Simulation summary

At the r²SCAN level, Si$_{3}$Ge (P-4m2) doped with antimony to 2.5×10²⁰ cm⁻³ (0.694% of the silicon sites) (ordered alloy, periodic array of neutral dopants, site beside 2 Si and 2 Ge, at the undoped r2SCAN lattice, site symmetry mm2) (remark: not checked against measurements; another form is close in energy, and other methods may prefer it) shows an average bond length around Sb of 2.588 Å, a length of the shortest bond to antimony of 2.567 Å, a longest bond distance from Sb to its first coordination shell of 2.608 Å, a Sb displacement from the substitutional site of 0.01 Å and a ⟨d$_{NN}$⟩ of the replaced atom in the pure host of 2.379 Å.